DFT results

In$_2$PAs [C222], point defect S$_{As}$, +1% biaxial strain in the (110) plane (cubic {100}), 1 in 8 substituted; DFT-PBE; lattice constant a 6.008 Å; lattice constant b 6.137 Å; lattice constant c 6.131 Å; mean distance from the doped site to its 4 nearest neighbours 2.693 Å; change in volume per atom 0.139 %